DFT results

When monoclinic Cu2 Ge1 Mg1 Se1 Te3 [Cm] is calculated with revTPSS (remark: doubtful: it includes the strain energy of another functional's geometry), the E_mix (ref. MgCu₂GeSe₄ and MgCu₂GeTe₄, both I-42m) is 6.895 meV atom⁻¹. When monoclinic Cu2 Ge1 Mg1 Se3 Te1 [Cm] is calculated with revTPSS (remark: doubtful: it includes the strain energy of another functional's geometry), the E_mix (ref. MgCu₂GeSe₄ and MgCu₂GeTe₄, both I-42m) is 8.158 meV atom⁻¹.